Within PBEsol, P_S (site 5 of 7) in Cd₂Zn₅S₇ (space group R3m, rhombohedral) (1 out of 21) is found to have a substitution energy of 2.4 eV.
Na substituting for Ba in BaSnO3 (space group Imma) (1 in 6) was studied in HSE06 (remark: doubtful: it includes the strain energy of another functional's geometry), where its substitution energy equals 6.0 eV.
Within HSE06, Sr_Ta in wolframite-type gallium tantalate (space group P2/c, monoclinic) (1 out of 4) (remark: doubtful: it includes the strain energy of another functional's geometry) is found to have a substitution energy of 7.9 eV.
Within TPSS, I_Te (3-fold site) in Cs₂BaCd₂Te₄ (space group P1̄, triclinic) (1 out of 12) (remark: doubtful: it includes the strain energy of another functional's geometry) is found to have a substitution energy of 0.6 eV.
Within HSE06+D3(BJ), Sb_Se (site 4 of 4) in W₃MoSe₈ (space group P6̄m2, hexagonal) (1 out of 24) (remark: doubtful: it includes the strain energy of another functional's geometry) is found to have a substitution energy of 2.4 eV.
Te_S in potassium dithiomolybdate (space group C2/c, monoclinic) (1 out of 8) was studied in r2SCAN, where its substitution energy equals 1.2 eV.
La substituting for Ca (18-fold site) in Ca3Pt4Zn7 (space group P-1) (1 in 6) was studied in r2SCAN+SOC (remark: doubtful: it includes the strain energy of another functional's geometry), where its substitution energy equals -0.8 eV.
W_V (site 2 of 3) in Ba₂V₃O₉ (space group P2₁, monoclinic) (1 out of 6) was studied in SCAN+rVV10 (remark: doubtful: it includes the strain energy of another functional's geometry), where its substitution energy equals 1.5 eV.
Cd_Mo in Chevrel-phase Mo₃Se₄ (1 out of 12) was studied in LDA (remark: doubtful: it includes the strain energy of another functional's geometry), where its substitution energy equals 1.8 eV.
Within GAM, W_Mo (site 1 of 4) in NbMo₇ (space group P4/mmm, tetragonal) (1 out of 28) (remark: doubtful: it includes the strain energy of another functional's geometry) is found to have a substitution energy of 0.0 eV.
Ni substituting for Ag (site 2 of 3) in Ag3Cu5 (space group P4mm) (1 in 12) was studied in r2SCAN, where its substitution energy equals 0.2 eV.
Sn_Ta (16-fold site) in Ta₃Nb₃Co₇ (space group R3m, rhombohedral) (1 out of 12) was studied in PBEsol, where its substitution energy equals 0.2 eV.
Ce_Sr in scheelite-type strontium molybdate (1 out of 4) was studied in PBEsol, where its substitution energy equals 0.6 eV.
Cl substituting for S (4-fold site) in V3S4 (space group P63/m) (1 in 16) was studied in optB88-vdW (remark: doubtful: it includes the strain energy of another functional's geometry), where its substitution energy equals 0.2 eV.
Ag_Ti in δ′-dititanium nitride (1 out of 20) was studied in r2SCAN+rVV10+SOC (remark: doubtful: it includes the strain energy of another functional's geometry), where its substitution energy equals 3.8 eV.
Within r2SCAN, In_Ga in Mg₆ZnGa (space group Amm2, orthorhombic) (1 out of 8) is found to have a substitution energy of -0.1 eV.
Within r2SCAN, Sr substituting for Bi in Bi2O2Te (space group I4/mmm) (1 in 10) is found to have a substitution energy of -4.1 eV.
Within PBEsol, Cl substituting for Se (site 2 of 2) in Zn4SSeTe2 (space group R3m) (1 in 6) is found to have a substitution energy of 1.1 eV.
Co_Ru in B2 ruthenium aluminide (space group Pm3̄m, cubic) (1 out of 16) was studied in r2SCAN, where its substitution energy equals 0.4 eV.
Ca_Ba (10-fold site) in Ba₂CdS₃ (space group Pnma, orthorhombic) (1 out of 16) was studied in r2SCAN, where its substitution energy equals 0.8 eV.
Within PBEsol, Ga_Co (site 1 of 3) in FeCo₃B₄ (space group Pm, monoclinic) (1 out of 12) is found to have a substitution energy of 2.0 eV.
S_Se in Sc₂Se (space group P6₃/mmc, hexagonal) (1 out of 8) was studied in HSE06, where its substitution energy equals -0.6 eV.
Within MACE-MPA-0 (machine-learned potential), As_Se in Ag₂HgSiS₂Se₂ (space group C2, monoclinic) (1 out of 8) is found to have a substitution energy of 0.9 eV.
Within PBEsol, Bi substituting for Te (site 2 of 3) in Mg2Cd3Se2Te3 (space group Cm) (1 in 9) (remark: doubtful) is found to have a substitution energy of 2.0 eV.